Simulation summary

According to PBE, Rb2HfS3 (space group Cmc2_1) has a mass per unit volume of 3.89 g/cm³ and a cohesion energy of 4.36 eV atom⁻¹.
According to r2SCAN+U, NiAlCrO4 (space group P2/c) has a maximum atomic magnetic moment μ_max of 2.43 Bohr magnetons, a saturation magnetic polarisation Js of 0.00 T and a lowest energy among non-FM spin configurations, referenced to FM of -12 meV per magnetic atom.
At the r2SCAN+U level, MnFe2O2F4 (space group Pnnm) shows an atomic volume of 11.6 Å3/atom.
At the r2SCAN+U+rVV10 level, KNaMn2O4 (space group Pmmn) shows a formation energy of -2.00 eV atom⁻¹.
At the r2SCAN level, NbRhB (space group P-62m) shows a rigidity modulus of 131 GPa and a modulus of elasticity of 341 GPa.
According to vdW-DF-cx, CaPb2I6 (space group R-3) has a formation energy of -0.96 eV atom⁻¹.
According to r2SCAN, Lu2Cr4Al3C3 (space group C2/m) has an atomic volume of 13.2 Å3/atom.
At the r2SCAN, from the optical spectrum level, Na4PdAuH4 (space group P4/mmm) (wavelength: 633, thickness: 10) shows a free-carrier plasma frequency ωp of 4.03 eV.
According to r2SCAN+rVV10, Ca3(CN2)Te2 (space group C2/m) has a calculated bandgap energy of 1.75 eV.
At the r2SCAN level, V3Re5B4 (space group P1) shows a magnetization M of 0.00 μ_B/atom.
At the r2SCAN level, Th3Ni2CuIn3 (space group P-62m) shows a mass per unit volume of 10.34 g/cm³, a ΔE vs. competing phases of 3 meV/atom, a cohesion energy of 4.72 eV atom⁻¹ and a total density of states (TDOS) at EF of 0.58 per eV per atom.
According to r2SCAN+U, Rb3K2Fe2F9 (space group C2/c) has a mass per unit volume of 3.70 g/cm³ and a ΔE vs. competing phases of 25 meV/atom.
At the PBE level, Mn3FeGe4 (space group R3) shows a magnetization M of 0.90 μ_B/atom.
At the r2SCAN level, Cs2VO2(AsO4) (space group Pmc2_1) shows an atomic volume of 19.4 Å3/atom.
According to PBE, Cu2MnSiS4 (space group Pmn21) has a calculated Eg^dir of 1.09 eV.
At the HSE06 level, NiTcO3 (space group R3c) shows a calculated Eg^dir of 2.87 eV and a mass per unit volume of 6.56 g/cm³.